crystal	symmetry	system	functional	remark	result
4H-carborundum	P6_3mc	pair made of a substitutional Sc impurity at the Si site and a substitutional vanadium impurity at the Si site, 4H polytype, charge -1, spin 1/2, on the quasi-cubic site of Si and the quasi-cubic site of Si, about C1 symmetry, nucleus: Si with 4 C at 1.82 to 1.89 Å, 3.14 Å from the atom with the most spin	HSE	-	net spin on the atom (in its Voronoi cell) 0.009 electrons; net s spin on the atom (in its PAW sphere) 0.003 electrons; net p spin on the atom (in its PAW sphere) 0.006 electrons; net d spin on the atom (in its PAW sphere) -0.001 electrons
fluorinated α-Al2O3(0001) with 10.2×10¹⁴ F/cm²	-	top Al atom (originally bonded to 3 F and 3 O) carrying 2 CH3COO (the surface has 2 F fewer), reconstructed surface, 1.37 nm² cell	r2SCAN+rVV10	the surface has many rebuilt forms, and lower ones may exist	Bader charge of the Al atom 2.61 e; total Bader charge of the ligands -1.69 e; outward displacement of the Al atom 0.11 Å; length of the Al atom's shortest bond to the surface 1.77 Å; number of the Al atom's remaining bonds to the surface 4
amorphous InGaZnO4 with 6.9 OH per nm²	-	etch step *Zn + *OH + HF(g) + NH3(g) → *Zn-F + H2O(g) + NH3(g) (HF turning OH into H2O, with NH3 as the proton's relay, with its F going to Zn), 1.16 nm² cell	HSE06-D3(BJ)//r2SCAN+rVV10	not checked against measurements; a higher saddle may lie on the way; one patch of a glass that a learned potential made; the saddle covers only a later part of the step; the surface is metastable, as it has a lower form	activation barrier (from the start of the path) 0.05 eV; transition-state energy (relative to the separated reactants) -1.69 eV
RhCl(CO)2* + H* → Rh(CO)2* + HCl* on Rh(100)	-	-	harmonic transition-state theory on RPBE//rev-vdW-DF2	close to its periodic image, so may depend on the cell's size; the path's real top is probably higher; only an estimate, as no saddle converged; a reactant or product has no intact minimum	log10 of the forward rate constant in s⁻¹ (200 °C, per site at unit coverages) -1.0; log10 of the forward rate constant in s⁻¹ (300 °C, per site at unit coverages) 1.7; log10 of the forward rate constant in s⁻¹ (400 °C, per site at unit coverages) 3.6
Al(C2H5)3 on Al/Ni-terminated NiAl(110) with 3.0 Me-amd nm⁻² preadsorbed	-	1.64 nm² cell, Me-amd: N,N'-dimethylacetamidinate	RPBE//rev-vdW-DF2	the same calculation in rev-vdW-DF2 missed its lab check on clean surfaces; the clean surface's cell may differ in width; it binds differently on the clean surface	change in adsorption energy from the clean surface (positive if weaker) 0.19 eV
amorphous Ga-Zn oxide (Ga:Zn = 2:1)	-	O atom (neighbours Ga at 1.83 Å (which has 4 O), Ga at 1.84 Å (5 O), Zn at 2.16 Å (6 O)), defect-free, quenched sample 1, 1 eV broadening, energy scale calibrated to ZnO's measured peak	r2SCAN with a full core hole	such values missed their lab check; a learned potential made the glass	onset of the O K-edge absorption (where the cross-section reaches 0.25 Mb) 532.55 eV; centroid of the O K-edge absorption (over 528 to 548 eV) 538.94 eV; peak energy of the O K-edge absorption (1st of 3 peaks) 534.5 eV; peak energy of the O K-edge absorption (2nd of 3 peaks) 538.9 eV; peak energy of the O K-edge absorption (3rd of 3 peaks) 545.9 eV
4-layer stack of BN in Ab Bc Ab Bc stacking	-	site letters run upward through the stack, cations lowercase and anions uppercase	optB86b-vdW	not checked against measurements; this method probably binds layers somewhat too strongly	interlayer binding energy (per interface) 25.34 meV/Å²
W/Ir(111) (single adatom, B step, triangular microfacet)	-	-	r2SCAN+rVV10	the adatom is metastable, as it's lower once it enters or rearranges the surface; the program warned about an electronic state	distance to the nearest Ir atom (at the step's foot) 2.46 Å; Bader charge (at the step's foot) 1.00 e; magnitude of its Hirshfeld spin moment (at the step's foot) 0.00 μB
a Si dangling bond (backed by two Si and one Ge) with added H near the interface of nitrided SiO2 on Si0.75Ge0.25(110) strained to Si	-	0.7 Å into the Si0.75Ge0.25 from interface 1	r²SCAN	one site in one model; a lower structure may be missing; the same calculation in HSE06 missed its lab check	binding energy (positive if bound) relative to interstitial H 9.5 Å into the Si0.75Ge0.25 (Fermi level at the VBM of Si0.75Ge0.25) 2.32 eV; binding energy (positive if bound) relative to interstitial H 9.5 Å into the Si0.75Ge0.25 (Fermi level at mid-gap of Si0.75Ge0.25) 2.59 eV; binding energy (positive if bound) relative to interstitial H 9.5 Å into the Si0.75Ge0.25 (Fermi level at the CBM of Si0.75Ge0.25) 2.26 eV
amorphous Ga-Zn oxide (Ga:Zn = 1:5)	-	Zn atom (bonded to 4 O; 3.46 Å from the defect) at an O vacancy (charge +2; the missing O was bonded to 1 Ga and 3 Zn; nearest metals Zn at 2.3 Å, Zn at 2.4 Å, Zn at 2.5 Å, Ga at 3.1 Å and Zn at 3.4 Å)	r²SCAN	such values missed their lab check; a learned potential made the glass; includes a lasting rearrangement of the glass	quadrupole coupling C_Q of ⁶⁷Zn 33.1 MHz; field-gradient asymmetry η 0.47
pristine Al(111)	-	ordered monolayer of the carboxylic acid C13H26O2 (R-COOH → RCOO* + ½ H2, R = dodecyl), coverage 4.15 molecules nm⁻², 2 per surface cell	optB88-vdW on rev-vdW-DF2 geometries	not checked against measurements; a thicker slab binds a little more weakly	reaction energy per molecule (from the uncoated surface and the gas, negative if favourable) -3.26 eV
polar orthorhombic (Pca21) HfO2 with Y on 6.25% of the cation sites and Ta on 6.25% of the cation sites	-	biaxially strained (0%) (001) film, single Hf28Y2Ta2O64 SQS, coherent polarization reversal through the tetragonal structure	GGA-PBEsol	not checked against measurements	switching barrier 67.7 meV per formula unit; energy of the reversed state relative to the start, with the dopants left in place -3.5 meV per formula unit; spontaneous polarization (half the charge switched along c) 53.7 μC/cm²
amorphous gallium zinc oxide with an atomic Ga:Zn ratio of 1:2	-	Zn atom (bonded to 4 O; 3.56 Å from the defect) at an O vacancy holding two H (charge +2; as one H on metal and a hydroxyl; the missing O was bonded to 2 Ga and 1 Zn; nearest metals Ga at 1.9 Å, Ga at 1.9 Å, Ga at 2.9 Å, Zn at 3.0 Å and Zn at 3.3 Å)	r²SCAN	such values missed their lab check; a learned potential made the glass	quadrupole coupling C_Q of ⁶⁷Zn 26.3 MHz; field-gradient asymmetry η 0.88
a-InGaZnO (In:Ga:Zn = 5:1:6)	-	In atom (bonded to 5 O; 3.27 Å from the defect) at interstitial H (charge -1; as H on metal; nearest metals Zn at 1.6 Å, In at 2.0 Å, In at 3.3 Å, In at 3.3 Å and Zn at 3.4 Å)	r²SCAN	not checked against measurements; a learned potential made the glass; usually not the lowest form at this charge; without the cell's charged background, about 0.2 eV higher per unit of positive charge; with the core hole its sign may differ	initial-state In 1s binding-energy shift (relative to its element's mean in the defect-free film) -0.10 eV; initial-state In 1s binding-energy shift (relative to the same atom without the defect) 0.11 eV
MoOCl3 adsorbed on Mo(110) precovered with 10.7 NH per nm²	-	1.12 nm² cell	RPBE//rev-vdW-DF2	the same calculation in rev-vdW-DF2 missed its lab check on clean surfaces; the layer rearranges into a higher form than its reference, and a lower one may exist; it may split as it lands; an adsorbed state may be short-lived	change in adsorption energy from the clean surface (positive if weaker) 2.72 eV
gaseous HfH(NMe2)	-	name: (dimethylamido)hydridohafnium	G0W0@ωB97X-D3(BJ)//ωB97X-D3(BJ)	not checked against measurements; the spin-orbit correction may lower a closed shell slightly too much	binding energy of occupied level 1 (counted from the highest, with levels of like energy grouped) 6.3 eV; binding energy of occupied level 2 (counted from the highest, with levels of like energy grouped) 9.1 eV; binding energy of occupied level 3 (counted from the highest, with levels of like energy grouped) 10.3 eV; binding energy of occupied level 4 (counted from the highest, with levels of like energy grouped) 11.9 eV; binding energy of occupied level 5 (counted from the highest, with levels of like energy grouped) 13.6 eV; binding energy of occupied level 6 (counted from the highest, with levels of like energy grouped) 14.3 eV